DFT results

Task: estimate the r2SCAN+rVV10 result for PtPdGeSi (space group Pmn21).
Answer: calculated band gap 0.00 eV

Q: What does DFT-LDA give for Ga4Al3As7 (space group Cm) (+2.4% biaxial strain parallel to (100))?
A: The volume is 23.2 A^3/atom.

Q: What does PW91 give for Ni6AuCu2Sn3 (space group P-3m1) (+1% biaxial strain parallel to (0001))?
A: The electronic density of states near the Fermi level (within about 0.4 eV) is 0.552 states/eV per atom.

Q: What does DFT-LDA give for zinc-blende Si0.5Ge0.5 (space group F-43m)?
A: The Voigt–Reuss–Hill shear modulus is 58.59 GPa, the isotropic Young's modulus in the Voigt–Reuss–Hill (VRH) scheme is 143.1 GPa and the relative energy vs. the R-3m polymorph is 6.57 meV atom⁻¹.